Simulation summary

formula & space group & case & functional & remark & principal HFCC A(⁷³Ge), smallest in magnitude [MHz] & intermediate-magnitude principal value of the ⁷³Ge hyperfine tensor [MHz] & ⁷³Ge principal hyperfine coupling constant (largest in magnitude) [MHz] \\
\hline
rutile germanium(IV) oxide & P4$_2$/mnm & Zn-for-Ge substitution (ZnGe), charge -1, spin 1/2, about D2h symmetry, nucleus: Ge with 6 O at 1.84 to 1.93 Å, 2.87 Å from the atom with the most spin, mean of 2 alike & DFT-HSE06 & the isotropic part lacks core polarization & 12.4 & 12.7 & 12.8 \\